DFT results

zinc-blende gallium monoarsenide (space group F-43m, cubic), boron–hydrogen defect pair (B_Ga–H_i), charge -1 by DFT-r2SCAN (remark: such values missed their lab check, which had only other elements; one k-point can split like atoms by about 0.3 eV) => Ga 2p ΔBE (initial state, defective minus perfect crystal, 3-atom average at 3.2 Å from the defect center) -0.33 eV, Ga 2p ΔBE (initial state, defective minus perfect crystal, 4-atom average at 4.1 Å from the defect center) -0.11 eV, Ga 2p ΔBE (initial state, defective minus perfect crystal, 3-atom average at 4.9 Å from the defect center) -0.45 eV
wurtzite GaN (space group P63mc), Sn on Ga's site next to interstitial H, charge 0 by DFT-r2SCAN (remark: such values missed their lab check, which had only other elements) => Ga 2p ΔBE (initial state, defective minus perfect crystal, 2-atom average at 2.4 Å from the defect center) -0.11 eV, Ga 2p ΔBE (initial state, defective minus perfect crystal, 2-atom average at 2.8 Å from the defect center) 0.11 eV, Ga 2p ΔBE (initial state, defective minus perfect crystal, 2-atom average at 3.4 Å from the defect center) -0.01 eV, initial-state shift in Ga 2p core-electron binding energy (ΔCEBE) from its perfect-crystal value, for a single atom 3.5 Å from the defect center 0.00 eV, Ga 2p ΔBE (initial state, defective minus perfect crystal, 3-atom average at 4.1 Å from the defect center) 0.12 eV
β-Ga2O3 (space group C2/m), Ge on Ga's site next to N on O's site, charge 0, on the Ga site with 4 O at 1.84 to 1.87 Å and the O site with 4 Ga at 1.87 to 2.07 Å by DFT-r2SCAN (remark: such values missed their lab check, which had only other elements) => initial-state shift in Ga 2p core-electron binding energy (ΔCEBE) from its perfect-crystal value, for a single atom 2.5 Å from the defect center -0.25 eV, Ga 2p ΔBE (initial state, defective minus perfect crystal, 2-atom average at 2.6 Å from the defect center) -0.27 eV, initial-state shift in Ga 2p core-electron binding energy (ΔCEBE) from its perfect-crystal value, for a single atom 3.2 Å from the defect center 0.18 eV
InGaZnO4 (space group P2/m), W on Ga's site, Ga and Zn ordered in rows, charge +3 by DFT-r2SCAN (remark: such values missed their lab check, which had only other elements) => initial-state shift in Ga 2p core-electron binding energy (ΔCEBE) from its perfect-crystal value, for a single atom 3.3 Å from the defect center 1.31 eV, initial-state Zn 2p BE shift vs. pristine bulk (2-atom average, 3.4 Å from defect center, 3rd highest value of 3 site types there) 1.21 eV, initial-state chemical shift of the zinc 2p binding energy with respect to the defect-free host, averaged over 2 atoms 3.4 Å from the defect centre (2nd of 3 environments at that distance in descending order of value) 1.27 eV, initial-state Zn 2p core-level binding energy shift relative to pristine bulk, averaged over 2 atoms at 3.4 Å from the defect center (highest value among 3 inequivalent site types at that distance) 1.35 eV, Ga 2p ΔBE (initial state, defective minus perfect crystal, 2-atom average at 3.4 Å from the defect center) 1.21 eV, initial-state shift in In 3d core-electron binding energy (ΔCEBE) from its perfect-crystal value, for a single atom 3.7 Å from the defect center 0.99 eV
zinc-blende gallium monophosphide, phosphorus-site oxygen (O_P), charge +1 by DFT-r2SCAN (remark: such values missed their lab check, which had only other elements) => Ga 2p ΔBE (initial state, defective minus perfect crystal, 3-atom average at 2.0 Å from the defect center) 0.89 eV, initial-state shift in Ga 2p core-electron binding energy (ΔCEBE) from its perfect-crystal value, for a single atom 3.1 Å from the defect center 1.10 eV, P 2p ΔBE (initial state, defective minus perfect crystal, 3-atom average at 3.5 Å from the defect center) 0.21 eV, P 2p ΔBE (initial state, defective minus perfect crystal, 6-atom average at 3.8 Å from the defect center) 0.32 eV, P 2p ΔBE (initial state, defective minus perfect crystal, 3-atom average at 4.2 Å from the defect center) 0.46 eV